aqueous [Ru(NH₃)₂(H₂O)₄] complex with a net charge of +4, octahedral, triplet; ωB97M-V/SMD//B3LYP-D4 with no outer waters; ruthenium–ammonia Wiberg bond order 0.55; lowest Wiberg index between ruthenium and an aqua ligand 0.41; maximum ruthenium–water bond order (Wiberg) 0.51